SnPtIrSc (I-4m2) was studied in LDA, where its formation energy equals -0.83 eV/atom.
rubidium tetrabromozincate (I4/mmm) was studied in PBEsol, where its formation energy equals -1.48 eV/atom.
AuKSe (Cmcm) was studied in OFR2, where its formation energy equals -0.75 eV/atom.
Within r²SCAN, LaTi2Ga2 (I4/mmm) is found to have a formation energy of -0.47 eV/atom.